Computed values

MgHgSeTe (R3m) | MACE-MPA-0 (machine-learned potential) | lowest zone-centre optic mode frequency (negative when imaginary) 38.48 cm^-1
GaAlSb2 (Pmc2_1), under +3.6% shear between [100] and [010] | PBE | lowest zone-centre optic mode frequency (negative when imaginary) 41.11 cm^-1
NbSe2, sheet | LDA | lowest zone-centre optic mode frequency (negative when imaginary) 131.6 cm^-1
SrNbO2Te (P4/mmm) | MACE-MPA-0 (machine-learned potential) | lowest zone-centre optic mode frequency (negative when imaginary) -297.5 cm^-1
ThSbS (P4/nmm), same cell size and shape as ThSbSe | r2SCAN | lowest zone-centre optic mode frequency (negative when imaginary) 51.69 cm^-1
NiPtCu (P3m1) | PET-OMat-S (machine-learned potential) | lowest zone-centre optic mode frequency (negative when imaginary) 86.27 cm^-1
wurtzite mercury telluride (P6_3mc), (11-20) biaxial strain, ε = -1.2% | PBE | lowest zone-centre optic mode frequency (negative when imaginary) 18.57 cm^-1
Ba2SnTiO6 (P4mm) | PBE | lowest zone-centre optic mode frequency (negative when imaginary) 87.90 cm^-1 | mean high-frequency relative permittivity 5.077 | long-wavelength index of refraction (isotropic average) 2.253 | double refraction (ne − no) -0.078